D022 Ni$_{3}$Ta [I4/mmm], neutral nickel vacancy defect, Wyckoff position 2b (0, 0, 0.5), in the Ni-rich limit; r2SCAN; energy of formation with atoms fixed at their unrelaxed positions 1.75 eV; change in total magnetization 0.0 μ_B
SnIn$_{2}$ZnP$_{4}$ [I-42m], aluminum incorporated on the zinc sublattice; r²SCAN with HSE06 band edges; (1+/0) CTL above the VBM 1.45 eV; (1+/0) CTL below the CBM 0.01 eV
ordered W$_{0.5}$Mo$_{0.5}$Se$_{2}$ [P-6m2], nitrogen incorporated on the selenium sublattice, 2h site at (1/3, 2/3, 0.13), under growth conditions most favorable to the defect; r²SCAN+rVV10 with HSE06 band edges; defect formation energy at the valence band maximum (q = 0) 1.41 eV; defect formation energy at the valence band maximum (q = -1) 1.84 eV
CoCr$_{3}$ [Pm-3n], (111) facet, Co-terminated, with 3 Cr beneath and, on the other side, terminated by 3 Cr, with Co beneath; r2SCAN; average surface energy 2.53 J/m^2; mean direction-averaged surface stress (tensile positive) -0.5 N/m
WTeO$_{6}$ [R-3], (10-11) facet, terminated by a half-occupied layer of Te, with O beneath, from the bulk band edges; r2SCAN; electron affinity (EA) 4.84 eV
beta-dizinc pyrophosphate [C2/m], sulfur incorporated on the oxygen sublattice, crystallographic position 8j, x/a = 0.22, y/b = 0.15, z/c = 0.22; r²SCAN with HSE06 band edges (remark: further charges may be stable); (2+/0) CTL above the VBM 1.42 eV; (2+/0) CTL below the CBM 4.51 eV; (0/2−) CTL above the VBM 4.95 eV; (0/2−) CTL below the CBM 0.98 eV
AlPtTb [Pnma], (101) facet, TbPt-terminated, with Tb beneath; r2SCAN; work function Φ 3.06 eV
h-boron nitride [P6$_{3}$/mmc], complex formed by aluminum incorporated on the boron sublattice and aluminum incorporated on the boron sublattice; HSE06 (remark: Al_B–Al_B(-1) has rearranged away from the named sites); net spin moment at charge -1 1 μ_B
SnMnBiO$_{6}$ [P4$_{2}$nm], (100) facet, O-terminated, with 2 O, BiMnSn, 2 O, O, O, 2 O, BiMnSn and 2 O beneath, from the bulk band edges; HSE06; electron affinity (EA) 6.12 eV
3C-SiC [F-43m], N on C's site next to a vacancy of C; HSE06; E$_{b}$ ((N$_{C}$–Vac$_{C}$)[3+] formed from N$_{C}$[1+] + Vac$_{C}$[2+], positive means attraction) -0.89 eV; E$_{b}$ ((N$_{C}$–Vac$_{C}$)[2+] formed from N$_{C}$[1+] + Vac$_{C}$[1+], positive means attraction) -0.36 eV; E$_{b}$ ((N$_{C}$–Vac$_{C}$)[1+] formed from N$_{C}$[1+] + Vac$_{C}$[0], positive means attraction) 0.15 eV; E$_{b}$ ((N$_{C}$–Vac$_{C}$)[0] formed from N$_{C}$[1+] + Vac$_{C}$[0] + e⁻, positive means attraction) 0.47 eV; E$_{b}$ ((N$_{C}$–Vac$_{C}$)[1−] formed from N$_{C}$[1+] + Vac$_{C}$[0] + 2 e⁻, positive means attraction) 0.54 eV
BaY4S6 [Cmcm], (130) surface, ending in Ba (out of BaS) over S (out of BaS) and 2 S; r2SCAN; surface energy 0.59 J/m^2
Ca$_{5}$Si$_{3}$ [I4/mcm], (112) facet, terminated by a half-occupied layer of Ca, with Ca beneath; r2SCAN; surface energy 0.78 J/m^2
neodymium monophosphide [Fm-3m], (110) facet, terminated by a half-occupied layer of NdP, with NdP beneath; r2SCAN; change in distance of the outermost Nd atoms from the slab midplane on relaxation -0.23 Å; change in distance of the outermost P atoms from the slab midplane on relaxation -0.11 Å
Mg6SnO8 [Fm-3m], interstitial H, in the growth that favours it most; r²SCAN with HSE06 band edges (remark: further charges may be stable; The perfect crystal gains by a distortion that a defect or a carrier set off in another calculation, so it is probably unstable at 0 K, and these numbers are for the undistorted form); defect formation energy at the valence band maximum (q = +1) -2.16 eV; defect formation energy at the valence band maximum (q = -1) 7.82 eV
YPd2Sn [Fm-3m], (111) surface, ending in half a plane of Sn over Pd; r2SCAN; surface energy 1.25 J/m^2
Cu2ZnSi0.125Ge0.875S4 [Pmn21], random alloy; r2SCAN; heat of formation -0.57 eV atom⁻¹
bixbyite In2O3 [Ia-3], Zn on In's site next to interstitial F; HSE06 (remark: Zn_In–F_i(+1) can rearrange into a lower defect; Zn_In–F_i can rearrange into a lower defect; the host may rearrange around Zn_In(+1); F_i can rearrange into a lower defect); E$_{b}$ ((Zn$_{In}$–F$_{i}$)[1+] formed from Zn$_{In}$[1+] + F$_{i}$[0], positive means attraction) 0.26 eV
Y$_{2}$Mo$_{0.5}$Mn$_{1.5}$O$_{7}$ [Fd-3m], random solid solution; r²SCAN+U; heat of formation -2.93 eV atom⁻¹
Ca$_{0.35}$Sr$_{0.65}$MoO$_{4}$ [I4$_{1}$/a], random solid solution; r2SCAN; atomic volume 14.0 A^3/atom
Ca3Al3NbSi2O14 [P321], F on O's site, site 2d at 1/3 2/3 0.78; DD-RSH-CAM (remark: further charges may be stable); (1+/0) CTL above the VBM 5.90 eV; (1+/0) CTL below the CBM 1.78 eV
IrBa$_{3}$O$_{7}$ [P4/mbm], (001) facet, Ba$_{2}$O-terminated, with 2 O beneath and, on the other side, terminated by 2 O, with BaIrO$_{2}$ beneath; r2SCAN; average surface energy 0.91 J/m^2; mean direction-averaged surface stress (tensile positive) 0.4 N/m
wolframite-type magnesium wolframate, tungsten vacancy defect; r²SCAN with HSE06 band edges (remark: further charges may be stable); N$_{unpaired}$ (q = +1) 1; N$_{unpaired}$ (q = -1) 1; N$_{unpaired}$ (q = -2) 2; N$_{unpaired}$ (q = -3) 1; N$_{unpaired}$ (q = -6) 0.00
Ba3Te4O11 [P-1], (01-1) surface, ending in O over O, half a plane of O, Te and Te, from the bulk band edges; HSE06; valence band maximum below the vacuum level 6.54 eV
ordered Ga$_{0.5}$Al$_{0.5}$P [P-4m2], native phosphorus interstitial, growth conditions giving the lowest defect formation energy; r²SCAN with HSE06 band edges (remark: further charges may be stable); formation energy (E$_{F}$ = E$_{g}$/2) 3.55 eV